Simulation summary

We ran r2SCAN meta-GGA on a tetragonal MgAl3SnN5(100) slab (I-4, #82) and found that its work function is 5.2 eV.
When a tetragonal Ti6Al2N(101) slab (I4/mmm, #139) is calculated with r2SCAN meta-GGA, the work function is 4.2 eV.
We ran r2SCAN meta-GGA on the (111) surface of ZrPt5Al (P4/mmm) and found that its work function is 4.8 eV.
We ran r2SCAN meta-GGA on an orthorhombic Sc5Pd4Pt5ZnSn4(010) slab (Imm2, #44) and found that its work function is 4.0 eV.
When a tetragonal Fe2Al2N(100) slab (P-4m2, #115) is calculated with r2SCAN meta-GGA, the work function is 4.0 eV.
We ran r2SCAN meta-GGA on the (101) surface of TiReSi4 (P4/mmm) and found that its work function is 4.8 eV.
When a hexagonal MgZrRh2(11-22) slab (P63/mmc, #194) is calculated with r2SCAN meta-GGA, the work function is 3.8 eV.
When a cubic Mg2Pd6B(111) slab (Fm-3m, #225) is calculated with r2SCAN meta-GGA, the work function is 4.5 eV.
We ran DFT (PBEsol) on a tetragonal LaZn2Ga4(111) slab (P-4m2, #115) and found that its work function is 4.0 eV.
We ran r2SCAN meta-GGA on a tetragonal Rh2ZnTe(114) slab (I4/mmm, #139) and found that its work function is 4.5 eV.
We ran r2SCAN meta-GGA on a tetragonal Ni4H3(101) slab (I4/mmm, #139) and found that its work function is 4.4 eV.
We ran r2SCAN meta-GGA on a cubic ZrC53(110) slab (F-43m, #216) and found that its work function is 4.4 eV.
When a monoclinic Ti4Ta2C5(131) slab (C2/m, #12) is calculated with r2SCAN meta-GGA, the work function is 3.9 eV.
We ran r2SCAN meta-GGA on a hexagonal Zr6NiSb2(10-10) slab (P-62m, #189) (without spin polarization) and found that its work function is 3.9 eV.
When a hexagonal KBC7(0001) slab (P-6m2, #187) is calculated with r2SCAN+rVV10, the work function is 1.5 eV.
When a rhombohedral NiAlSi(11-23) slab (R-3m, #166) (without spin polarization) is calculated with r2SCAN meta-GGA, the work function is 4.5 eV.
We ran r2SCAN meta-GGA on a hexagonal YPtAs(11-22) slab (P-6m2, #187) and found that its work function is 4.0 eV.
We ran DFT (PBEsol) on a hexagonal ThRuZnH2(10-10) slab (P63/mmc, #194) and found that its work function is 4.0 eV.
We ran r2SCAN meta-GGA on a rhombohedral ScZr2Ni2(10-11) slab (R-3, #148) (without spin polarization) and found that its work function is 3.8 eV.
When the (041) surface of VCoNi2 (Cmcm) is calculated with r2SCAN meta-GGA, the work function is 4.8 eV.
When a hexagonal MnPtGa(10-13) slab (P63/mmc, #194) is calculated with r2SCAN meta-GGA, the work function is 4.3 eV.
We ran r2SCAN meta-GGA on a rhombohedral Y3Pd4(41-50) slab (R-3, #148) and found that its work function is 3.4 eV.
We ran DFT (PBEsol) on a cubic antiperovskite Ca3SiO(210) slab and found that its work function is 2.8 eV.
We ran r2SCAN meta-GGA on a rhombohedral Ba2Pt3Ag6Cd8(10-10) slab (R-3m, #166) and found that its work function is 3.6 eV.
When a monoclinic LaPtAuSn2(110) slab (P21/m, #11) is calculated with r2SCAN meta-GGA, the work function is 3.9 eV.
When an orthorhombic LiNiSn(102) slab (Pmmn, #59) (without spin polarization) is calculated with r2SCAN meta-GGA, the work function is 3.3 eV.
When an α-ThSi2-type lanthanum disilicide(103) slab is calculated with r2SCAN meta-GGA, the work function is 4.0 eV.
When the (10-2) surface of VReSi4 (P21/m) is calculated with r2SCAN meta-GGA, the work function is 4.5 eV.
When the (001) surface of Ta4WGe3 (I4/mcm) is calculated with r2SCAN meta-GGA, the work function is 4.2 eV.
When an orthorhombic Ac2Pd6Si(011) slab (Pmmn, #59) is calculated with DFT-LDA, the work function is 4.2 eV.
When a tetragonal TiTa2(201) slab (P42/mnm, #136) is calculated with r2SCAN meta-GGA, the work function is 3.8 eV.
When a monoclinic Sc5Te4Se4(001) slab (C2/m, #12) is calculated with r2SCAN+rVV10, the work function is 6.8 eV.